Simulation summary

At the r²SCAN level, a Zr–O defect pair (Zr_Ga–O_i) in β-Ga2O3 (net charge +1, Ga and O sites with Ga–O bond lengths of 1.94–2.07 Å (×6) and 1.84–1.94 Å (×3) respectively) shows a Q_Ga (Bader, single atom at r = 2.8 Å from the defect centre) of 1.92 e, an average partial charge from Bader analysis of 2 oxygen atoms 2.9 Å away from the defect center of -1.27 e, a Q_Ga (Bader, single atom at r = 3.0 Å from the defect centre) of 2.00 e, a Q_O (Bader, single atom at r = 3.1 Å from the defect centre) of -1.33 e, an average partial charge from Bader analysis of 2 oxygen atoms 3.7 Å away from the defect center of -1.29 e and a Q_Ga (Bader, single atom at r = 3.9 Å from the defect centre) of 2.00 e.